Computed values

formula; space group; theory; remark; net moment [μB per atom]; measured
BaSe₂S; P-42₁m, #113; r2SCAN meta-GGA; -; 0.00; -
BaRu₂Sb₂; I4/mmm, #139; r²SCAN+rVV10; -; 0.00; -
Ti₃Se₄; P6₃/m, #176; r2SCAN meta-GGA; -; 0.01; -
Nd₃Co₁₃B₂; P6/mmm, #191; r2SCAN meta-GGA; "4f moments left out; the magnetic order is undecided"; 0.95; saturation moment per atom = 1.16 μB
Li₂ZnSnSe₄; Pc, #7; r2SCAN meta-GGA; -; 0.00; -
Li₂Pd₂H; P4/mmm, #123; DFT (PBEsol); -; 0.00; -
BaAs₂; P2₁/m, #11; r²SCAN+rVV10; -; 0.00; -
YAg₈Ga₇Te₈S₈; P1, #1; HSEsol; -; 0.00; -
HoPdAs; Pnma; r2SCAN meta-GGA; 4f moments left out; 0.00; -
La₁₀Cu₂Sn₃Bi₃; P-62m, #189; r²SCAN+rVV10; -; 0.32; -
FePt₁₅Se₁₆; Fmm2, #42; r2SCAN meta-GGA; the magnetic order is undecided; 0.12; -
ScNb(PO₄)₂(SO₄); Cc, #9; r²SCANh; -; 0.00; -
Hf₆N; P-31m, #162; r2SCAN meta-GGA; -; 0.00; -
AlB2-type scandium diboride; -; r2SCAN meta-GGA; -; 0.00; -
CuAlGeS₄; I-4, #82; r²SCAN+rVV10; -; 0.00; -
Tl₂TiGe₃O₉; P6₃/m, #176; HSE06 hybrid DFT; -; 0.00; -